Calculations on Zn₄Se₃S (space group #215) (gap: G0W0, wavelength: 589, thickness: 500) with an independent-particle absorption spectrum (r2SCAN, shifted to G0W0's gap) yield a theoretical blueshift of the optical absorption onset from the electronic band gap of 0.02 eV, a n(589 nm) of 2.49 and an optical birefringence at 589 nm of 0.000. Calculations on the (112̄3) surface plane of In₃GaO₆ (space group #148) with r2SCAN yield a surface energy σ of 1.3 J/m^2. With r2SCAN, we obtain for calcium nickel nitride (space group #131) a volumetric mass density of 4.28 g cm⁻³ and an E_coh of 4.60 eV atom⁻¹. Calculations on Ca₃InSn₃ (space group #44) with r2SCAN+rVV10 yield a V/N of 30 Å³ per atom. With G₀W₀@r2SCAN (with r2SCAN's spin-orbit coupling added), we obtain for BaYAgSe₃ (space group #63) a theoretical lowest direct G₀W₀ quasiparticle gap including SOC of 2.74 eV and a theoretical minimum direct gap minus fundamental gap from G0W0 with spin-orbit coupling of 0.31 eV. With band alignment (HSE06, as a correction to r2SCAN+rVV10), we obtain for the (010) surface plane of CaPrCrO₄ (space group #36) (remark: 4f levels left out) a minimum band offset relative to silicon (HSE06) of -1.37 eV, a HSE06 valence band offset Ev(Si) − Ev(material) for the most stable surface of -1.37 eV and a CBO vs Si (HSE06, most stable facet) of 4.37 eV. With PBEsol, we obtain for ZrNiGa (space group #189) a shear modulus of elasticity of 82 GPa and an E-modulus of 208 GPa. Calculations on CaLaCu₄ (space group #71) with r2SCAN yield a K0 of 65 GPa.